With r2SCAN meta-GGA, we obtain for Rb2H2Cl3F [Fmm2] a mean Bader atomic volume of rubidium of 28.6 Å^3, a mean Bader atomic volume of hydrogen of 2.1 Å^3, a mean Bader atomic volume of chlorine of 35.7 Å^3 and a mean Bader atomic volume of fluorine of 21.4 Å^3.
Calculations on AgLa₄Mg [P4/mmm, tetragonal] with r2SCAN meta-GGA yield an electron count per formula unit in the interstitial region of 0.02.
With r2SCAN meta-GGA, we obtain for BaCaPt₄ [F-43m, cubic] a reflectivity (450 nm) of 39 %, a reflectivity (550 nm) of 65 %, a reflectivity (633 nm) of 65 % and a reflectivity (650 nm) of 65 %.
Calculations on Al₂P₄S₁₃ [P-1, triclinic] with r2SCAN+rVV10 yield a Pugh's ductility index (B/G) of 1.75, a longitudinal wave speed c_L of 3.79 km/s, a v_t of 2.16 km/s, a Debye velocity of 2.40 km/s, a Θ_D of 251 K and a κ_min of 0.55 W m⁻¹ K⁻¹.